We ran r²SCAN on N_O in low-density a-InGaZnO₄ (5.53 g/cm³) (remark: a learned potential made the glass; not checked against measurements, and a related check on crystals missed; a single hole may be bound too weakly) and found that its standard deviation of the (+1/0) charge transition level over sites is 0.48 eV, its standard deviation of the (0/-1) charge transition level over sites is 0.24 eV, its σ[ε(+1/0) − EV] over sites is 0.51 eV and its σ[ε(0/-1) − EV] over sites is 0.26 eV.